Within r2SCAN+D3(BJ), NbI3Br (#12) is found to have a formation energy of -0.95 eV per atom.
NbTi2Se6 (C2/m) was studied in optB88-vdW (remark: doubtful: it includes the strain energy of another functional's geometry), where its formation energy equals -1.06 eV per atom.